Computed values

crystal	case	functional	remark	result
Ti vacancy on the Si/Ti-terminated (001) surface of C49 TiSi2	ideal cut	PBEsol + transition-state theory with r2SCAN vibrations	the same calculation in r2SCAN missed its lab check on pure metals' adatoms; a lower path may exist; a lower form of the defect may exist; may not be converged with the cell's size; this ideal face wouldn't be stable in equilibrium	log10 of the surface-layer thickness–diffusivity product for mass transport (δD, cm^3 s^-1), 100 °C, along [100], at exact stoichiometry -52.8; log10 of the surface-layer thickness–diffusivity product for mass transport (δD, cm^3 s^-1), 300 °C, along [100], at exact stoichiometry -37.1; log10 of the surface-layer thickness–diffusivity product for mass transport (δD, cm^3 s^-1), 400 °C, along [100], at exact stoichiometry -32.7
Ni adatom on Ni/Si-terminated fluorite NiSi2(331)	ideal cut, lowest-energy termination	PBEsol + transition-state theory with r2SCAN vibrations	the same calculation in r2SCAN missed its lab check on pure metals' adatoms; which defect holds an off-stoichiometry is unsure; a lower path may exist; this ideal face wouldn't be stable in equilibrium	log₁₀ δD (surface mass transport, cm³/s, 100 °C, across [-110], stoichiometric) -53.6; log₁₀ δD (surface mass transport, cm³/s, 300 °C, across [-110], stoichiometric) -37.6; log₁₀ δD (surface mass transport, cm³/s, 400 °C, across [-110], stoichiometric) -33.2
Si adatom on the Si-terminated (011) surface of MnP-type IrSi	ideal cut, lowest-energy termination	PBEsol + transition-state theory with r2SCAN vibrations	the same calculation in r2SCAN missed its lab check on pure metals' adatoms; the perfect crystal would probably distort at 0 K; the crystal distorts easily, so it may depend on the cell; may not be converged with the cell's size	log10 of the surface-layer thickness–diffusivity product for mass transport (δD, cm^3 s^-1), 100 °C, along [100], at exact stoichiometry -39.2; log10 of the surface-layer thickness–diffusivity product for mass transport (δD, cm^3 s^-1), 300 °C, along [100], at exact stoichiometry -28.9; log10 of the surface-layer thickness–diffusivity product for mass transport (δD, cm^3 s^-1), 400 °C, along [100], at exact stoichiometry -26.1